DFT results

a free-standing (100) film of 6 cation layers cut from polar orthorhombic (Pca21) ZrO2, polar axis c, 1×2 cell, bare, doped with 1 Zn for Zr and 1 O vacancy per 51 Å² cell, dopants in the second cation layer
functional: one-shot HSE06 on r2SCAN+rVV10 orbitals and geometries
remark: the same calculation in r2SCAN+rVV10 missed its lab check; the doped film is only metastable with the dopants in the middle; includes a rearrangement of a face with the dopants in the middle
segregation energy from the film center, negative if favorable: -0.758 eV per Zn